Q: What does PBE0-D3(BJ) on r2SCAN+rVV10 geometries give for the reaction Si-O + HF → Si-F + H-O of one molecule with one Si-O bond in vitreous Y₂Si₂O₇ (at one 1.58 Å bond of the attacked SiO4 unit, selected for low transition-state energy, the leaving O bound to 1 Si and 2 Y at 99° and 158° from the bond) (remark: the same calculation in r2SCAN+rVV10 missed its lab check on reaction energies; a learned potential made the glass; other bonds change too; the search is unsure in glasses with a metal; the molecule splits at another bond first; the attacked bond doesn't fully break)?
A: The Δ_rE relative to the infinitely separated molecule and glass, negative if exoergic is -0.37 eV.

Task: estimate the r2SCAN on HSE06 geometries result for Mg on Ti's site next to a vacancy of O in tetragonal SrTiO3 (space group I4/mcm) (charge +1, spin 1/2, on the O site with 4 Sr and 2 Ti at a mean 2.49 Å, about C1 symmetry, nucleus: O with 2 Ti at 1.95 to 2.23 Å and 3 Sr at 2.63 to 2.89 Å, with the most spin, mean of 2 alike) (remark: this charge is never the stable one; some of the distortion may be the host's own; in a test radical the isotropic part was over 25% off the all-electron value).
Answer: ¹⁷O A_iso -63.4 MHz and axial component of the ¹⁷O hyperfine tensor, (A∥ − A_iso)/2 -66.7 MHz

Q: What does LAK on r2SCAN geometries give for AlAs (F-43m) with Zn on 1.56% of the Al sites (3.4×10²⁰ cm⁻³) (periodic array of neutral dopants, at the undoped r2SCAN lattice, no spin-orbit coupling) (remark: the same calculation in HSE06 missed its lab check)?
A: The optical effective mass of holes m*_opt is 0.610 m_e and the unscreened plasma frequency is 0.879 eV.

Q: What does r²SCAN give for hydrogen interstitial (H_i) in amorphous In-Ga oxide with In:Ga = 1:2 (180-atom cell, configuration 2) (remark: a learned potential made the glass; the activation energy is too high, to judge by measurements)?
A: The E_m (long-range, from the deepest site), q = +1 is 1.15 eV.